{"formula": "the reaction CHOH* → CH* + OH* on Ru(10-15)", "xc": "harmonic transition-state theory on r2SCAN+rVV10//rev-vdW-DF2", "remark": "the same calculation in rev-vdW-DF2 missed its lab check on barriers", "log10 k_fwd (s⁻¹) at 200 °C": 8.4, "log10 k_fwd (s⁻¹) at 300 °C": 9.1, "log10 k_fwd (s⁻¹) at 400 °C": 9.6, "log10 of the backward rate constant in site⁻¹ s⁻¹ at 300 °C and unit coverages": -5.7}
{"formula": "CHCHCHCHCHC* → CHCHCH* + CHCHC* on Si-terminated tetragonal MoSi2(112)", "xc": "harmonic transition-state theory on optB88-vdW//rev-vdW-DF2", "remark": "the same calculation in rev-vdW-DF2 missed its lab check on barriers", "log10 k_fwd (s⁻¹) at 200 °C": -2.2, "log10 k_fwd (s⁻¹) at 300 °C": 0.5, "log10 k_fwd (s⁻¹) at 400 °C": 2.3, "log10 of the backward rate constant in site⁻¹ s⁻¹ at 300 °C and unit coverages": -0.2}
{"formula": "Ta(HI)NI3* decomposition to TaNI3* and HI* over the N-terminated (10-11) facet of epsilon-TaN", "xc": "harmonic transition-state theory on rev-vdW-DF2", "remark": "this method missed its lab check on barriers; the path may rise further; only an estimate, as no saddle converged", "log10 k_fwd (s⁻¹) at 200 °C": 12.2, "log10 k_fwd (s⁻¹) at 300 °C": 12.2, "log10 k_fwd (s⁻¹) at 400 °C": 12.2, "log10 of the backward rate constant in site⁻¹ s⁻¹ at 300 °C and unit coverages": -4.5}
{"formula": "WO2F2(a) → WO2F(a) + F(a) on the W(110) facet", "xc": "harmonic transition-state theory on rev-vdW-DF2", "remark": "this method missed its lab check on barriers", "log10 k_fwd (s⁻¹) at 200 °C": 4.7, "log10 k_fwd (s⁻¹) at 300 °C": 6.2, "log10 k_fwd (s⁻¹) at 400 °C": 7.2, "log10 of the backward rate constant in site⁻¹ s⁻¹ at 300 °C and unit coverages": 4.7, "log10 γ at 300 °C, γ = reaction probability per gas-surface collision": 0.0}
{"formula": "reaction Ru(chd)(CO)2* → Ru(CO)2* + chd* on Ru/Si-terminated CsCl-type RuSi(110)", "case": "chd: 1,3-cyclohexadiene", "xc": "harmonic transition-state theory on RPBE//rev-vdW-DF2", "log10 k_fwd (s⁻¹) at 200 °C": -2.1, "log10 k_fwd (s⁻¹) at 300 °C": 0.5, "log10 k_fwd (s⁻¹) at 400 °C": 2.4, "log10 of the backward rate constant in site⁻¹ s⁻¹ at 300 °C and unit coverages": 2.3}
{"formula": "SiH2F(a) → SiHF(a) + H(a) on the Mo(110) facet", "xc": "harmonic transition-state theory on RPBE//rev-vdW-DF2", "log10 k_fwd (s⁻¹) at 200 °C": 11.3, "log10 k_fwd (s⁻¹) at 300 °C": 11.6, "log10 k_fwd (s⁻¹) at 400 °C": 11.7, "log10 of the backward rate constant in site⁻¹ s⁻¹ at 300 °C and unit coverages": 8.5}
{"formula": "surface step AlH2(N(CH3)2)* → AlH2* + N(CH3)2* on the Al/Co-terminated CoAl(110) surface", "xc": "harmonic transition-state theory on r2SCAN+rVV10//rev-vdW-DF2", "remark": "the same calculation in rev-vdW-DF2 missed its lab check on barriers; the slab's lower magnetic state isn't used", "log10 k_fwd (s⁻¹) at 200 °C": -0.1, "log10 k_fwd (s⁻¹) at 300 °C": 1.8, "log10 k_fwd (s⁻¹) at 400 °C": 3.2, "log10 of the backward rate constant in site⁻¹ s⁻¹ at 300 °C and unit coverages": 9.4, "log10 γ at 300 °C, γ = reaction probability per gas-surface collision": 0.0}
{"formula": "surface reaction chain-C6(ads) → CCCCC(ads) + C(ads) on the Al-terminated (100) surface of RuAl", "case": "chain-C6: a chain of bare carbon atoms", "xc": "harmonic transition-state theory on r2SCAN+rVV10//rev-vdW-DF2", "remark": "the same calculation in rev-vdW-DF2 missed its lab check on barriers", "log10 k_fwd (s⁻¹) at 200 °C": -6.7, "log10 k_fwd (s⁻¹) at 300 °C": -3.4, "log10 k_fwd (s⁻¹) at 400 °C": -1.1, "log10 of the backward rate constant in site⁻¹ s⁻¹ at 300 °C and unit coverages": 2.8}
{"formula": "SiHI(ads) → SiH(ads) + I(ads) on C54-TiSi2(131) (Si/Ti termination, a < b < c)", "xc": "harmonic transition-state theory on optB88-vdW//rev-vdW-DF2", "remark": "the same calculation in rev-vdW-DF2 missed its lab check on barriers", "log10 k_fwd (s⁻¹) at 200 °C": 12.1, "log10 k_fwd (s⁻¹) at 300 °C": 12.1, "log10 k_fwd (s⁻¹) at 400 °C": 12.2, "log10 of the backward rate constant in site⁻¹ s⁻¹ at 300 °C and unit coverages": 7.2}
{"formula": "dissociation of adsorbed SiClOC(CH3)(CHC(CH3)(O)) into adsorbed SiOC(CH3)(CHC(CH3)(O)) and an adsorbed Cl atom on the Si-terminated (111) surface of NiSi2", "xc": "harmonic transition-state theory on r2SCAN+rVV10//rev-vdW-DF2", "remark": "the same calculation in rev-vdW-DF2 missed its lab check on barriers", "log10 k_fwd (s⁻¹) at 200 °C": 3.9, "log10 k_fwd (s⁻¹) at 300 °C": 5.4, "log10 k_fwd (s⁻¹) at 400 °C": 6.5, "log10 of the backward rate constant in site⁻¹ s⁻¹ at 300 °C and unit coverages": 5.2}
{"formula": "decomposition of adsorbed CH3CH(C)NCHCNC to adsorbed CH3CH(C)NCHC and adsorbed CN on the Ni(111) surface", "xc": "harmonic transition-state theory on optB88-vdW//rev-vdW-DF2", "remark": "the same calculation in rev-vdW-DF2 missed its lab check on barriers", "log10 k_fwd (s⁻¹) at 200 °C": 7.1, "log10 k_fwd (s⁻¹) at 300 °C": 8.2, "log10 k_fwd (s⁻¹) at 400 °C": 9.0, "log10 of the backward rate constant in site⁻¹ s⁻¹ at 300 °C and unit coverages": 4.9}
{"formula": "formation of Rh(CH3C(O)CHC(CH2)O)(acac)2* + OH* from Rh(acac)3* + O* over Rh(211)", "case": "acac: acetylacetonate", "xc": "harmonic transition-state theory on r2SCAN+rVV10//rev-vdW-DF2", "remark": "the same calculation in rev-vdW-DF2 missed its lab check on barriers; the slab's lower magnetic state isn't used", "log₁₀(k_1/s⁻¹), forward step, per site with θ = 1 for each adsorbed reactant, T = 200 °C": 4.4, "log₁₀(k_1/s⁻¹), forward step, per site with θ = 1 for each adsorbed reactant, T = 300 °C": 5.6, "log₁₀(k_1/s⁻¹), forward step, per site with θ = 1 for each adsorbed reactant, T = 400 °C": 6.5, "log10 of the backward rate constant in site⁻¹ s⁻¹ at 300 °C and unit coverages": -14.2}
{"formula": "the reaction cyclo[C(CH3)(SiI)CHCHCHCH]* → (MeCp)* + SiI* on Si-terminated PtSi(011) (axes b < a < c)", "xc": "harmonic transition-state theory on optB88-vdW//rev-vdW-DF2", "remark": "the same calculation in rev-vdW-DF2 missed its lab check on barriers; the saddle is mainly another motion than the bond's breaking; further bonds break past the saddle", "log10 k_fwd (s⁻¹) at 200 °C": 4.4, "log10 k_fwd (s⁻¹) at 300 °C": 6.0, "log10 k_fwd (s⁻¹) at 400 °C": 7.1, "log10 of the backward rate constant in site⁻¹ s⁻¹ at 300 °C and unit coverages": 4.8}
{"formula": "the reaction CHNH* → CNH* + H* on Si-terminated MnP-type RhSi(011) (axes b < a < c)", "xc": "harmonic transition-state theory on RPBE//rev-vdW-DF2", "log10 k_fwd (s⁻¹) at 200 °C": 1.3, "log10 k_fwd (s⁻¹) at 300 °C": 3.4, "log10 k_fwd (s⁻¹) at 400 °C": 4.9, "log10 of the backward rate constant in site⁻¹ s⁻¹ at 300 °C and unit coverages": 7.9}
{"formula": "Si2H6* + I* → SiH3SiH2* + HI* on the Si-terminated HfSi(210) surface (b < c < a)", "xc": "harmonic transition-state theory on rev-vdW-DF2", "remark": "this method missed its lab check on barriers", "log₁₀(k_1/s⁻¹), forward step, per site with θ = 1 for each adsorbed reactant, T = 200 °C": -0.8, "log₁₀(k_1/s⁻¹), forward step, per site with θ = 1 for each adsorbed reactant, T = 300 °C": 1.8, "log₁₀(k_1/s⁻¹), forward step, per site with θ = 1 for each adsorbed reactant, T = 400 °C": 3.6, "log10 of the backward rate constant in site⁻¹ s⁻¹ at 300 °C and unit coverages": 8.5}
{"formula": "reaction Rh(Cp)* → Rh* + (Cp)* on Al/Rh-terminated RhAl(110)", "xc": "harmonic transition-state theory on RPBE//rev-vdW-DF2", "remark": "a much lower path may exist; DFT didn't follow the whole path", "log10 k_fwd (s⁻¹) at 200 °C": -10.6, "log10 k_fwd (s⁻¹) at 300 °C": -6.6, "log10 k_fwd (s⁻¹) at 400 °C": -3.7, "log10 of the backward rate constant in site⁻¹ s⁻¹ at 300 °C and unit coverages": 3.7}
{"formula": "surface reaction Mo(NH3)Br4(ads) → Mo(NH3)Br3(ads) + Br(ads) on the Mo/N-terminated (001) plane of β-Mo2N", "xc": "harmonic transition-state theory on rev-vdW-DF2", "remark": "this method missed its lab check on barriers; further bonds break past the saddle", "log10 k_fwd (s⁻¹) at 200 °C": 10.9, "log10 k_fwd (s⁻¹) at 300 °C": 11.2, "log10 k_fwd (s⁻¹) at 400 °C": 11.4, "log10 of the backward rate constant in site⁻¹ s⁻¹ at 300 °C and unit coverages": 10.4}
{"formula": "H–Si bond scission of SiH* to H* + Si* over Cu(111)", "xc": "harmonic transition-state theory on rev-vdW-DF2", "remark": "this method missed its lab check on barriers", "log10 k_fwd (s⁻¹) at 200 °C": 8.9, "log10 k_fwd (s⁻¹) at 300 °C": 9.7, "log10 k_fwd (s⁻¹) at 400 °C": 10.2, "log10 of the backward rate constant in site⁻¹ s⁻¹ at 300 °C and unit coverages": 11.4}
{"formula": "elementary step Co(CO)* + * → Co* + CO* on CoSi2(110) (Co/Si termination)", "xc": "harmonic transition-state theory on optB88-vdW//rev-vdW-DF2", "remark": "the same calculation in rev-vdW-DF2 missed its lab check on barriers", "log10 k_fwd (s⁻¹) at 200 °C": 6.5, "log10 k_fwd (s⁻¹) at 300 °C": 7.6, "log10 k_fwd (s⁻¹) at 400 °C": 8.3, "log10 of the backward rate constant in site⁻¹ s⁻¹ at 300 °C and unit coverages": 5.7}
{"formula": "the reaction Al(iPr-amd)(CH3)* → Al(iPr-amd)* + CH3* on Al-terminated θ-CuAl2(001)", "case": "iPr-amd: N,N'-diisopropylacetamidinate", "xc": "harmonic transition-state theory on r2SCAN+rVV10//rev-vdW-DF2", "remark": "the same calculation in rev-vdW-DF2 missed its lab check on barriers", "log10 k_fwd (s⁻¹) at 200 °C": 5.0, "log10 k_fwd (s⁻¹) at 300 °C": 6.7, "log10 k_fwd (s⁻¹) at 400 °C": 7.8, "log10 of the backward rate constant in site⁻¹ s⁻¹ at 300 °C and unit coverages": 9.0}
{"formula": "CH3CH2O(a) → CH3CHO(a) + H(a) on the Co(0001) facet", "xc": "harmonic transition-state theory on r2SCAN+rVV10//rev-vdW-DF2", "remark": "the same calculation in rev-vdW-DF2 missed its lab check on barriers", "log10 k_fwd (s⁻¹) at 200 °C": 5.4, "log10 k_fwd (s⁻¹) at 300 °C": 6.8, "log10 k_fwd (s⁻¹) at 400 °C": 7.7, "log10 of the backward rate constant in site⁻¹ s⁻¹ at 300 °C and unit coverages": 8.8}
{"formula": "the reaction MoCl5* + SiI3* → MoCl4* + SiClI3* on Si-terminated Mo3Si(110)", "xc": "harmonic transition-state theory on r2SCAN+rVV10//rev-vdW-DF2", "remark": "the same calculation in rev-vdW-DF2 missed its lab check on barriers", "log₁₀(k_1/s⁻¹), forward step, per site with θ = 1 for each adsorbed reactant, T = 200 °C": 2.4, "log₁₀(k_1/s⁻¹), forward step, per site with θ = 1 for each adsorbed reactant, T = 300 °C": 4.2, "log₁₀(k_1/s⁻¹), forward step, per site with θ = 1 for each adsorbed reactant, T = 400 °C": 5.5, "log10 of the backward rate constant in site⁻¹ s⁻¹ at 300 °C and unit coverages": 4.0}
{"formula": "the reaction Si2* → 2 Si* on Co/Si-terminated CoSi(100)", "xc": "harmonic transition-state theory on r2SCAN+rVV10//rev-vdW-DF2", "remark": "the same calculation in rev-vdW-DF2 missed its lab check on barriers; the saddle has no imaginary mode on a rigid slab; the slab's lower magnetic state isn't used", "log10 k_fwd (s⁻¹) at 200 °C": 9.0, "log10 k_fwd (s⁻¹) at 300 °C": 9.7, "log10 k_fwd (s⁻¹) at 400 °C": 10.1, "log10 of the backward rate constant in site⁻¹ s⁻¹ at 300 °C and unit coverages": 12.4}
{"formula": "the reaction Ti(NH2)F3* → Ti(NH)F3* + H* on N/Ti-terminated TiN(100)", "xc": "harmonic transition-state theory on rev-vdW-DF2", "remark": "this method missed its lab check on barriers", "log10 k_fwd (s⁻¹) at 200 °C": -0.5, "log10 k_fwd (s⁻¹) at 300 °C": 1.8, "log10 k_fwd (s⁻¹) at 400 °C": 3.4, "log10 of the backward rate constant in site⁻¹ s⁻¹ at 300 °C and unit coverages": 8.3}
{"formula": "splitting of chemisorbed SiCl2CH3 into adsorbed SiClCH3 and a chlorine adatom on Si-terminated WSi2(112) with the tetragonal structure", "xc": "harmonic transition-state theory on rev-vdW-DF2", "remark": "this method missed its lab check on barriers; no saddle, as the path falls straight to the products", "log10 k_fwd (s⁻¹) at 200 °C": 9.9, "log10 k_fwd (s⁻¹) at 300 °C": 10.3, "log10 k_fwd (s⁻¹) at 400 °C": 10.5, "log10 of the backward rate constant in site⁻¹ s⁻¹ at 300 °C and unit coverages": 7.2}
{"formula": "dissociation of adsorbed AlI3 into AlI2* and I* on Al-terminated Al3Ta(110)", "xc": "harmonic transition-state theory on RPBE//rev-vdW-DF2", "log10 k_fwd (s⁻¹) at 200 °C": 9.7, "log10 k_fwd (s⁻¹) at 300 °C": 10.2, "log10 k_fwd (s⁻¹) at 400 °C": 10.5, "log10 of the backward rate constant in site⁻¹ s⁻¹ at 300 °C and unit coverages": 11.0, "log10 γ at 300 °C, γ = reaction probability per gas-surface collision": 0.0}
{"formula": "dissociation of adsorbed CH3NC into CH2NC* and H* on Si-terminated Mo5Si3(110)", "xc": "harmonic transition-state theory on r2SCAN+rVV10//rev-vdW-DF2", "remark": "the same calculation in rev-vdW-DF2 missed its lab check on barriers", "log10 k_fwd (s⁻¹) at 200 °C": 4.0, "log10 k_fwd (s⁻¹) at 300 °C": 5.4, "log10 k_fwd (s⁻¹) at 400 °C": 6.5, "log10 of the backward rate constant in site⁻¹ s⁻¹ at 300 °C and unit coverages": 5.1}
{"formula": "Al(C2H5)3F* -> Al(C2H5)3* + F* on γ-TiAl(110) with Al termination", "xc": "harmonic transition-state theory on r2SCAN+rVV10//rev-vdW-DF2", "remark": "the same calculation in rev-vdW-DF2 missed its lab check on barriers; the surface itself rearranges; DFT didn't follow the whole path; the slab's lower magnetic state isn't used", "log10 k_fwd (s⁻¹) at 200 °C": 2.0, "log10 k_fwd (s⁻¹) at 300 °C": 3.7, "log10 k_fwd (s⁻¹) at 400 °C": 4.9, "log10 of the backward rate constant in site⁻¹ s⁻¹ at 300 °C and unit coverages": 6.9}
{"formula": "reaction AlCpCl* → AlCl* + (Cp)* on Al/Ni-terminated NiAl(110)", "xc": "harmonic transition-state theory on RPBE//rev-vdW-DF2", "log10 k_fwd (s⁻¹) at 200 °C": 4.5, "log10 k_fwd (s⁻¹) at 300 °C": 5.8, "log10 k_fwd (s⁻¹) at 400 °C": 6.8, "log10 of the backward rate constant in site⁻¹ s⁻¹ at 300 °C and unit coverages": 10.5}